Calculated properties

At the DFT-PBEsol level, rhombohedral Li3NbS3Te (space group R3m) shows a lowest zone-centre optic mode frequency (negative when imaginary) of 55.19 cm-1, an average ε∞ of 3.627, a long-wavelength index of refraction (isotropic average) of 1.905 and a birefringence Δn (ne − no) of 0.105.
At the MACE-MPA-0+D3(BJ) (machine-learned potential) level, Ga4TeSe2S (space group Pm) shows a lowest zone-centre optic mode frequency (negative when imaginary) of 55.04 cm-1.
According to DFT-PBEsol, hexagonal Zn3S2Se (space group P63mc) has a lowest zone-centre optic mode frequency (negative when imaginary) of 35.44 cm-1, a mean phonon thermal conductivity κph at a temperature of 300 K of 17.58 W m⁻¹ K⁻¹, a basal-plane (⊥ c) lattice thermal conductivity at T = 300 K of 19.03 W m⁻¹ K⁻¹, a κL,c(300 K) of 14.69 W m⁻¹ K⁻¹ and an average lattice thermal conductivity of the isotopically pure crystal at 300 K of 18.50 W m⁻¹ K⁻¹.
At the HISS level, rhombohedral BaSiF6 (barium silicofluoride) (space group R-3m) (uniaxial strain ∥ [0001]: +1%) shows a lowest zone-centre optic mode frequency (negative when imaginary) of 31.53 cm-1.
At the MACE-MPA-0 (machine-learned potential) level, HfZrSbN (space group P-6m2) shows a lowest zone-centre optic mode frequency (negative when imaginary) of 56.97 cm-1.
According to HISS, hexagonal Sc2PBi (space group P63/mmc) (under an applied pressure of 1 GPa) has a lowest zone-centre optic mode frequency (negative when imaginary) of 63.13 cm-1.
At the MACE-MPA-0 (machine-learned potential) level, hexagonal NbAgAu (space group P63/mmc) shows a lowest zone-centre optic mode frequency (negative when imaginary) of 28.75 cm-1.
According to Stillinger-Weber (force field), trigonal ordered Cd0.25Zn0.75S0.75Te0.25 (space group P3m1) (+1.5% [1-100] uniaxial strain, lateral dimensions fixed) has a lowest zone-centre optic mode frequency (negative when imaginary) of 55.52 cm-1.
At the DFT-PBEsol level, cubic Cs2SrRuO6 (space group Fm-3m) shows a lowest zone-centre optic mode frequency (negative when imaginary) of 80.20 cm-1.
According to DFT-r2SCAN, Mn3Si (space group Pm-3n) (on the lattice of Mo3Si) (remark: doubtful) has a lowest zone-centre optic mode frequency (negative when imaginary) of 84.86 cm-1.
According to DFT-r2SCAN, tetragonal YRu2Sb2 (space group I4/mmm) has a lowest zone-centre optic mode frequency (negative when imaginary) of 76.53 cm-1.
According to DFT-r2SCAN, trigonal In2NP (space group P3m1) (under an applied pressure of 1 GPa) has a lowest zone-centre optic mode frequency (negative when imaginary) of 31.74 cm-1.
According to GFN1-xTB (tight binding), rhombohedral ordered Ga0.8Al0.2P0.2As0.8 (space group R3m) has a lowest zone-centre optic mode frequency (negative when imaginary) of 38.26 cm-1.
According to PET-MAD-S 1.6 (machine-learned potential), Sc2HfZn (space group P4/mmm) has a lowest zone-centre optic mode frequency (negative when imaginary) of 101.2 cm-1.
According to DFT (LDA), orthorhombic SrPdH4 (space group Immm) has a lowest zone-centre optic mode frequency (negative when imaginary) of 115.3 cm-1.
According to DFT-PBEsol, Rb2TeBr4I2 (space group I4/m) has a lowest zone-centre optic mode frequency (negative when imaginary) of 22.21 cm-1, an average ε∞ of 4.599, a long-wavelength index of refraction (isotropic average) of 2.145 and a birefringence Δn (ne − no) of 0.206.
At the DFT-PBEsol level, FeIr2Cd3 (space group P4/mmm) (on the lattice of FeIr2Al3) shows a lowest zone-centre optic mode frequency (negative when imaginary) of 121.7 cm-1.
At the PET-OMAD-S (machine-learned potential) level, NaLi3Be2S4 (space group Cm) (at 8 GPa) shows a lowest zone-centre optic mode frequency (negative when imaginary) of 147.5 cm-1.
According to DFT-PBEsol, tetragonal Na2TeO4 (disodium tellurate) (space group I-42m) has a lowest zone-centre optic mode frequency (negative when imaginary) of 110.4 cm-1, an average ε∞ of 2.346, a long-wavelength index of refraction (isotropic average) of 1.532 and a birefringence Δn (ne − no) of 0.018.
At the PET-OMat-S (machine-learned potential) level, hexagonal Au3Cu2In (space group P-6m2) shows a lowest zone-centre optic mode frequency (negative when imaginary) of 35.59 cm-1.
According to DFT-HSE06, Y2In2AlN5 (space group R-3m) has a lowest zone-centre optic mode frequency (negative when imaginary) of 78.45 cm-1.
According to PET-OMat-S (machine-learned potential), cubic IrCo7 (space group Fm-3m) (keeping the IrRh7 lattice) has a lowest zone-centre optic mode frequency (negative when imaginary) of 58.16 cm-1.
At the AM05 level, cubic LiAgS (space group F-43m) shows a lowest zone-centre optic mode frequency (negative when imaginary) of 142.9 cm-1.
According to DFT-PBEsol, orthorhombic ordered Ga1.5Al0.5NP (space group Cmm2) has a lowest zone-centre optic mode frequency (negative when imaginary) of 121.0 cm-1.